Formula, Space group, Case, Method, Result
β-ZnP2, "P2_1/c, No. 14", point defect Li_i, "the study of a defect (r2SCAN, against HSE06's band edges)", defect formation energy at mid-gap under the most favorable growth conditions 0.75 eV; interstitial E_f at EF = Eg/2 (elemental chemical potential) -0.38 eV
orthorhombic Zr3O3N2, "Cmcm, No. 63", point defect Cr_Zr, "the study of a defect (r2SCAN, against HSE06's band edges)", defect formation energy at mid-gap under the most favorable growth conditions 2.50 eV
6H-SiC, -, point defect Fe_Si, "the study of a defect (r2SCAN, against HSE06's band edges)", "defect formation energy at mid-gap under the most favorable growth conditions 3.28 eV; E_form (lowest-energy defect site, midgap EF, growth conditions favouring the defect) 3.27 eV"
C2S2F4, Pbca, As on S's site, "the study of a defect (r2SCAN+rVV10, against HSE06's band edges)", "defect formation energy at mid-gap under the most favorable growth conditions 2.94 eV; E_form (lowest-energy defect site, midgap EF, growth conditions favouring the defect) 2.94 eV"
LiNbO3-type TiZnO3, -, point defect Sb_Ti, "the study of a defect (r2SCAN, against HSE06's band edges)", defect formation energy at mid-gap under the most favorable growth conditions -0.61 eV
monoclinic ZnCu2SiTe2S2, "C2, No. 5", point defect Co_Si, "the study of a defect (r2SCAN, against HSE06's band edges)", defect formation energy at mid-gap under the most favorable growth conditions 1.33 eV
rhombohedral In4ZnP4S, "R3m, No. 160", point defect Na_i, "the study of a defect (r2SCAN, against HSE06's band edges)", defect formation energy at mid-gap under the most favorable growth conditions 0.01 eV; interstitial E_f at EF = Eg/2 (elemental chemical potential) -1.01 eV
InAl3Sb4, P-43m, Ti on In's site, "the study of a defect (r2SCAN+rVV10, against HSE06's band edges)", defect formation energy at mid-gap under the most favorable growth conditions 1.71 eV
Y3IrO6, R-3, Co on Ir's site, "the study of a defect (r2SCAN, against HSE06's band edges, with one trapped carrier's self-interaction removed)", defect formation energy at mid-gap under the most favorable growth conditions -1.15 eV
ilmenite-type ZnGeO3, "R-3, No. 148", point defect F_i, "the study of a defect (r2SCAN, against HSE06's band edges)", defect formation energy at mid-gap under the most favorable growth conditions 3.89 eV; interstitial E_f at EF = Eg/2 (elemental chemical potential) 1.16 eV
monoclinic Al3InN4, "Cm, No. 8", point defect Mn_In, "the study of a defect (r2SCAN, against HSE06's band edges)", defect formation energy at mid-gap under the most favorable growth conditions 0.29 eV
Ag2MgSiTe4, I-42m, Na on Mg's site, "the study of a defect (r2SCAN+rVV10, against HSE06's band edges)", defect formation energy at mid-gap under the most favorable growth conditions 0.16 eV
monoclinic Ge2TeSe, "Pm, No. 6", point defect C_i, "the study of a defect (r2SCAN+rVV10, against HSE06's band edges)", defect formation energy at mid-gap under the most favorable growth conditions 2.53 eV; interstitial E_f at EF = Eg/2 (elemental chemical potential) 2.53 eV
tetragonal AlHg2CuS4, "I-4, No. 82", point defect Na_i, "the study of a defect (r2SCAN, against HSE06's band edges)", defect formation energy at mid-gap under the most favorable growth conditions 1.08 eV; interstitial E_f at EF = Eg/2 (elemental chemical potential) -0.87 eV
monoclinic LaP7, "P2_1/c, No. 14", point defect Cr_P, "the study of a defect (r2SCAN, against HSE06's band edges)", defect formation energy at mid-gap under the most favorable growth conditions 2.32 eV
BaBi2O6, P-31m, interstitial Sr, "the study of a defect (r2SCAN, against HSE06's band edges)", defect formation energy at mid-gap under the most favorable growth conditions 0.18 eV; interstitial E_f at EF = Eg/2 (elemental chemical potential) -6.58 eV
Ca2Ga2O5, Ima2, Hg on Ga's site, "the study of a defect (r2SCAN, against HSE06's band edges, with one trapped carrier's self-interaction removed)", "defect formation energy at mid-gap under the most favorable growth conditions 1.36 eV; E_form (lowest-energy defect site, midgap EF, growth conditions favouring the defect) 1.36 eV"
Sn3GeO8, Immm, Sb on Ge's site, "the study of a defect (r2SCAN, against HSE06's band edges)", "defect formation energy at mid-gap under the most favorable growth conditions -1.60 eV; E_form (lowest-energy defect site, midgap EF, growth conditions favouring the defect) -1.60 eV"
SnNbO4, Cm, interstitial Pd, "the study of a defect (r2SCAN, against HSE06's band edges)", defect formation energy at mid-gap under the most favorable growth conditions 2.10 eV; interstitial E_f at EF = Eg/2 (elemental chemical potential) 1.57 eV
tetragonal InAsS4, "I-4, No. 82", point defect Cl_S, "the study of a defect (r2SCAN+rVV10, against HSE06's band edges)", defect formation energy at mid-gap under the most favorable growth conditions 0.99 eV
monoclinic Zn2K2O3, "P2_1/c, No. 14", point defect Ni_i, "the study of a defect (r2SCAN, against HSE06's band edges)", defect formation energy at mid-gap under the most favorable growth conditions 2.35 eV; interstitial E_f at EF = Eg/2 (elemental chemical potential) 2.35 eV
rhombohedral YLa3O6, "R-3, No. 148", point defect H_i, "the study of a defect (r2SCAN, against HSE06's band edges)", defect formation energy at mid-gap under the most favorable growth conditions 0.78 eV
tetragonal ZnCdGe2P4, "I-4, No. 82", point defect P_i, "the study of a defect (r2SCAN, against HSE06's band edges)", defect formation energy at mid-gap under the most favorable growth conditions 2.80 eV; interstitial E_f at EF = Eg/2 (elemental chemical potential) 2.77 eV
MgGeAs2, I-42d, In on Mg's site, "the study of a defect (r2SCAN, against HSE06's band edges)", defect formation energy at mid-gap under the most favorable growth conditions 0.23 eV
rhombohedral BiY3O6, "R-3, No. 148", point defect Ti_Y, "the study of a defect (r2SCAN, against HSE06's band edges)", defect formation energy at mid-gap under the most favorable growth conditions 1.92 eV
SrSn(PO4)2, C2/c, Si on P's site, "the study of a defect (r2SCAN, against HSE06's band edges)", defect formation energy at mid-gap under the most favorable growth conditions 1.10 eV
tetragonal Al2CTe, "I-42d, No. 122", point defect H_i, "the study of a defect (r2SCAN, against HSE06's band edges)", defect formation energy at mid-gap under the most favorable growth conditions 0.96 eV
orthorhombic TaAlO4, "Pbcn, No. 60", point defect Li_Al, "the study of a defect (r2SCAN, against HSE06's band edges)", "defect formation energy at mid-gap under the most favorable growth conditions 0.76 eV; E_form (lowest-energy defect site, midgap EF, growth conditions favouring the defect) 0.76 eV"
alacranite (As8S9), P2/c, interstitial O, "the study of a defect (r2SCAN+rVV10, against HSE06's band edges)", defect formation energy at mid-gap under the most favorable growth conditions 1.10 eV; interstitial E_f at EF = Eg/2 (elemental chemical potential) -0.99 eV
Bi2Te3, C2/m, interstitial Ca, "the study of a defect (r2SCAN+rVV10, against HSE06's band edges)", defect formation energy at mid-gap under the most favorable growth conditions 1.28 eV; interstitial E_f at EF = Eg/2 (elemental chemical potential) -2.70 eV
Ga3AlP4, P-43m, V on Al's site, "the study of a defect (r2SCAN, against HSE06's band edges)", defect formation energy at mid-gap under the most favorable growth conditions 1.52 eV
tetragonal SnBe2SiP4, "I-4, No. 82", point defect N_i, "the study of a defect (r2SCAN, against HSE06's band edges)", defect formation energy at mid-gap under the most favorable growth conditions 3.14 eV; interstitial E_f at EF = Eg/2 (elemental chemical potential) 1.14 eV